Simulation summary

formula & space group & system & method & remark & defect formation energy [eV] \\
\hline
CaPbTe$_{2}$ & P4/mmm, No. 123 & neutral H$_{\mathrm{i}}$ defect, 32-atom cell, μ$_{i}$ = μ$_{i}$(pure element) & WC & doubtful: it includes the strain energy of another functional's geometry & 1.20 \\
W3MoSi8 & P2/m & neutral W vacancy (site 1 of 2), 24-atom cell, from the pure elements & PBE & - & 3.11 \\
HfPd2 & I4/mmm & neutral Hf vacancy, under +2.4% of biaxial strain in the (001) plane, 27-atom cell, Pd-rich & PBEsol & doubtful: it includes the strain energy of another functional's geometry & 2.74 \\
PdPt5GeSi5 & P4mm & neutral Pt vacancy (site 5 of 5), 48-atom cell, from the pure elements & r²SCAN+D3(BJ)-ATM & doubtful: it includes the strain energy of another functional's geometry & 2.41 \\